Simulation summary

crystal & symmetry & theory & total magnetic moment per atom [μB/atom] \\
\hline
HfZrO$_{4}$ & P$\bar{1}$ & DFT-r2SCAN & 0.00 \\
In2TeO6 & P42/mnm & DFT-r2SCAN & 0.00 \\
NaAg$_{3}$Al$_{2}$ & P6/mmm & DFT-r2SCAN & 0.00 \\
Sr$_{2}$PdGa & R3m & r2SCAN+rVV10 & 0.00 \\